Calculated properties

RbCrS2 (R3m); MACE-MPA-0 (machine-learned potential); average volume per atom 21.9 Å3/atom
CsCdTlF4 (I4mm); PET-MAD-S 1.6 (machine-learned potential); average volume per atom 20.1 Å3/atom
BaPtSO6 (P312); PET-OMat-S (machine-learned potential); average volume per atom 14.0 Å3/atom
ordered AgGaS0.5Te1.5 (P3m1); r²SCAN+D3(BJ); average volume per atom 27.0 Å3/atom
Ti2CoAl3 (R-3m); MS-PBEl; average volume per atom 14.8 Å3/atom
CaAlGa3O7 (P1), +1% axial strain in the [010] direction; hybrid DFT (HSE06); average volume per atom 13.3 Å3/atom
L12 Pd3Au (Pm-3m); OFR2; average volume per atom 15.2 Å3/atom
ZnAlBiTe (R3m); OFR2; average volume per atom 29.8 Å3/atom